a single Co adatom on Cu(100) with Ge in a quarter of its top layer by transition-state theory on RPBE with r²SCAN+rVV10's prefactor (remark: not checked against measurements; the adatom is metastable, as it's lower once it enters or rearranges the surface; the added element's arrangement is assumed; the prefactor is assumed, and may be tenfold off) → rate per path of exchange with a surface atom (25 °C) 4e+09 s⁻¹, rate per path of exchange with a surface atom (100 °C) 1.6e+10 s⁻¹, rate per path of exchange with a surface atom (250 °C) 8.2e+10 s⁻¹, rate per path of exchange with a surface atom (400 °C) 2e+11 s⁻¹
gas-phase ion-pair formation e⁻ + AuMe(PF3) → Au(PF3)⁺ + CH3⁻ + e⁻ by CCSD(T)//ωB97X-D3(BJ) (remark: not checked against measurements) → thermochemical threshold energy at 0 K 10.50 eV
bare AlN(10-10), ordered monolayer of the thiol C6H6S (R-SH → RS* + H*, R = phenyl, H* on a surface anion), 3.24 molecules per nm², 1 per cell by BEEF-vdW on rev-vdW-DF2 geometries (remark: this kind of calculation missed its lab check; such changes were mostly too negative) → change in work function on coating (the step in the vacuum level, with no band bending) -0.37 eV
regular O atom near the interface of Al2O3 on cation-terminated In0.5Ga0.5As(001), 0.6 Å into the amorphous Al2O3 from interface 1, the upper cation-terminated (001) face of In0.5Ga0.5As against Al2O3, total charge +1, reaction: H in a bond of the channel → H on the interface's O by r²SCAN + harmonic transition-state theory (remark: one path at one site in one model; the bonds that change differ from those named; only H's modes are counted, with one too many at the saddle; no tunnelling; not checked against measurements) → kinetic isotope effect on the reverse rate, hydrogen over deuterium (at 125 °C) 2.3, kinetic isotope effect on the reverse rate, hydrogen over deuterium (at 400 °C) 1.6
Si-N bond scission by aqueous H3PO4 in SiF3-NHSi(OH)3 (a model cluster for Si3N4), 3 further explicit waters, etchant at 1 mol/L, associative path by LC-ωPBE-D3(BJ)/SMD//B3LYP-D4 (remark: this method missed its lab check; another path, with a much lower barrier, may be taken instead; ωB97M-V's Si-N barriers are far below those from measured etch rates) → Gibbs energy barrier at 25 °C (largest rise from the reactants or any minimum reached first) 37.4 kJ/mol, log10 of the Eyring rate per bond in s⁻¹ (25 °C, 1 mol/L of etchant) 6.2
pre-reaction complex of the gas-phase ligand exchange AlH2(CH3) + BH3 → AlH3 + BH2CH3, singlet by PW6B95-D3(BJ)//ωB97X-D3(BJ) (remark: not checked against measurements) → enthalpy at 298 K relative to the separated reactants -180.3 kJ/mol
free-standing (001) slab of monoclinic (P21/c) Hf0.5Zr0.5O2 with 6 cation layers, Hf and Zr in alternate planes, 2×1 cell, bare, doped with 2 Ga for Hf and 1 O vacancy per 53 Å² cell, dopants in the middle layers by LDA on r²SCAN+rVV10 geometries (remark: not checked against measurements; the doped film is only metastable; its sign can depend on which middle layer the dopants took) → change on doping in the vacuum-level step (face with the higher vacuum level before doping minus face with the lower vacuum level before doping) -0.22 eV
AlMe2(OiPr) adsorbed on bare monoclinic HfO2(001), coverage 0.95 per nm², reacted: split into AlC4H10O (on Hf and O) and CH3 (on Hf), 1 Al-C bond opened by rev-vdW-DF2//r²SCAN+rVV10 (remark: not checked against measurements; counts from the monomer, though the vapour can be largely dimers; the surface is metastable, as it has a lower form; other products may be lower) → reactive adsorption energy from the gas (negative if exothermic) -3.95 eV
amorphous ternary oxide containing gallium and zinc in a mole ratio of 2 to 1, O atom (of a hydroxyl; neighbours Ga at 1.88 Å (which has 5 O), Zn at 1.90 Å (4 O); H at 0.989 Å; 0.99 Å from the defect) at interstitial H (charge +1; as a hydroxyl; nearest metals Ga at 2.4 Å, Zn at 2.5 Å, Zn at 2.6 Å, Ga at 2.7 Å and Ga at 3.0 Å), 1 eV broadening, energy scale calibrated to ZnO's measured peak by r²SCAN with a full core hole (remark: such values missed their lab check; a learned potential made the glass; includes a lasting rearrangement of the glass) → onset of the O K-edge absorption (where the cross-section reaches 0.25 Mb) 533.44 eV, centroid of the O K-edge absorption (over 528 to 548 eV) 540.11 eV, peak energy of the O K-edge absorption (1st of 2 peaks) 539.4 eV, peak energy of the O K-edge absorption (2nd of 2 peaks) 542.5 eV
lone C atom on free-standing monolayer h-BN with a hexagonal hole made by removing the six atoms of one ring by r²SCAN+rVV10 (remark: not checked against measurements; roughly relaxed, and needn't be a minimum or a saddle) → energy relative to the free atom (held at the neck of the widest channel) -1.61 eV
hydroxylated m-ZrO2(-111) at a bridging OH coverage of 4.5 nm⁻², C atom (bonded to N and 2 C; C-N 1.35 Å, C-C 1.40 to 1.41 Å) of intact adsorbed benzotriazole, coverage 0.75 per nm² by HSE06 ΔSCF on r²SCAN+rVV10 geometries (remark: not checked against measurements; at best metastable, as a reacted form is lower; a bond of the surface opens) → core-level C 1s binding-energy shift (relative to C bonded to N and 2 C in gaseous benzotriazole, 1.36, 1.39 and 1.41 Å from its heavy neighbours) -0.84 eV
hafnium zirconate (HfZrO4) in Pc, No. 7, gallium–tungsten complex (Ga_Hf–W_Hf), polar orthorhombic phase, Hf and Zr in alternate (001) planes, charge 0, spin 1/2, about C1 symmetry, nucleus: Zr with 7 O at 2.02 to 2.32 Å, 3.46 Å from the atom with the most spin by r²SCAN on HSE06 geometries (remark: hardly checked against measurements for such a metal; the isotropic part is numerically unsure by about 3 MHz; the isotropic part lacks core polarization; in a test radical the isotropic part was over 25% off the all-electron value) → isotropic ⁹¹Zr hyperfine coupling a -9.94 MHz
ferroelectric lithium metatantalate, sodium incorporated on the tantalum sublattice by DD-RSH-CAM (remark: this charge state isn't settled) → distance from the Na atom to its nearest neighbour, O (charge +2) 2.14 Å, displacement of the Na atom from the lattice site (charge +2) 0.59 Å, distance from the Na atom to its nearest neighbour, O (charge 0) 2.07 Å, displacement of the Na atom from the lattice site (charge 0) 0.39 Å
AlAs (F-43m) with S on 3.12% of the As sites (6.8×10²⁰ cm⁻³), periodic array of neutral dopants, at the undoped r2SCAN lattice, no spin-orbit coupling by HSE06 on r²SCAN geometries (remark: this method missed its lab check) → optical effective mass (undoped host with as many electrons in rigid bands) 0.398 m_e, unscreened plasma energy (undoped host with as many electrons in rigid bands) 1.54 eV
one Cu_Ti substitutional defect at 4.2 Å depth under the TiN(100) surface by BEEF-vdW on rescaled rev-vdW-DF2 geometries (remark: the same calculation in rev-vdW-DF2 missed its lab check on pure metals) → substitution energy (Cu taken from solid Cu, Ti returned to solid Ti) 4.52 eV
gas-phase oxidative addition NbCp(CO)3 + H2O → NbHCp(OH)(CO)3 by PW6B95-D3(BJ)//ωB97X-D3(BJ) (remark: the same calculation in ωB97M-V missed its lab check on activation energies) → activation enthalpy at 298 K (from separated reactants, singlet path) 28.4 kJ/mol